Simulation summary

Q: What does CCSD(T) on pairs of molecules (with Hartree-Fock, MP2 and D4 for the rest) give for phosphorus (C2/m, no. 12)?
A: The CCSD(T) lattice energy is 68.0 kJ mol⁻¹.